[B3LYP-D4/C-PCM with no outer waters] aqueous [Zn(C₅H₇NO₄)(H₂O)₃] complex, trigonal bipyramidal, singlet, ligand bound by 1 amine N and 1 carboxyl O; ligand, in any protonation state: L-glutamate: highest harmonic wavenumber = 3824 cm-1
[r²SCAN ΔSCF on r²SCAN+rVV10 geometries] bare (111) surface of cubic bixbyite In₂O₃, Cl atom (bonded to 2 In of the surface) of reacted SiCl4 (split into Cl3Si (on O) and Cl (on In)), θ = 0.56 nm⁻² (remark: not checked against measurements; other products may be lower): core-level Cl 2p3/2 binding-energy shift (relative to Cl bonded to Si in gaseous SiCl4) = -3.36 eV, initial-state part of the Cl 2p3/2 shift (relative to Cl bonded to Si in gaseous SiCl4) = -1.47 eV, final-state (screening) part of the Cl 2p3/2 shift (relative to Cl bonded to Si in gaseous SiCl4) = -1.89 eV
[RPBE on r²SCAN geometries] W₂C (tungsten hemicarbide) (P3̄1m), vanadium diffusing interstitially (remark: not checked against measurements): migration barrier (within the (001) plane) = 1.12 eV, migration barrier (in all three dimensions) = 1.94 eV, solution energy at the highest saddle (against bulk V) = 5.09 eV
[DFT (r2SCAN)] Ta self-diffusion along the Σ5 (210)[001] symmetric tilt grain boundary in bcc Ta (remark: this method missed its lab check): migration barrier of the Ta vacancy (along [001]) = 1.47 eV, migration barrier of the Ta vacancy (along [1-20]) = 1.10 eV, migration barrier of the Ta self-interstitial (along [001]) = 1.60 eV, migration barrier of the Ta self-interstitial (along [1-20]) = 1.51 eV
[DFT (r2SCAN)] SiO₂ on Si₀.₅Ge₀.₅(001) with the in-plane lattice parameter of the Si₀.₅Ge₀.₅ fixed to that of Si, Si dangling bond (backed by two Si and one Ge, a model of the Pb1 centre) near the interface, 1.0 Å into the Si0.5Ge0.5 from interface 1, total charge 0, reaction: Si• + HCl → Si-Cl + H (remark: one path at one site in one model; not checked against measurements): reaction energy (final less initial state) = 1.33 eV
[DFT (r2SCAN)] amorphous In-Ga-Zn oxide (In:Ga:Zn = 2:1:3), In atom (bonded to 6 O; 3.91 Å from the defect) at an O vacancy (charge +2; the missing O was bonded to 2 In and 2 Zn; nearest metals In at 2.4 Å, In at 2.4 Å, Zn at 2.6 Å, Zn at 3.4 Å and Zn at 3.5 Å) (remark: such values missed their lab check, which had only other elements; a learned potential made the glass): quadrupole coupling C_Q of ¹¹⁵In = 163 MHz, field-gradient asymmetry η = 0.56
[rev-vdW-DF2] clean (001) surface of tetragonal, β-Mo₂N-structured W₂N, ordered monolayer of the amine C12H27N (R-NH2 → RNH2*, R = dodecyl) (remark: this kind of calculation missed its lab check): packing density with the lowest energy per molecule (out of 3.64 and 5.46) = 3.64 molecules/nm²
[HSE06 ΔSCF on r²SCAN+rVV10 geometries] hydroxylated α-cristobalite SiO₂(101) (single silanols, 4.9 OH/nm²), O atom (in a molecule with no bond to the surface; bonded to B and C; accepting an H bond from O; one of 3 alike) of intact adsorbed B(OMe)3, θ = 0.61 nm⁻² (remark: its lab check passed, but had no case like this): core-level O 1s binding energy (from the vacuum level of the adsorbate-free surface, calibrated to one measured line) = 539.04 eV, core-level O 1s binding-energy shift (relative to the substrate's own line) = 1.09 eV